[PET-OMat-S (machine-learned potential)] MgScNiCu (F-43m, No. 216), (1 1 0) surface, 6.6 Å thick: surface energy = 1.21 J/m2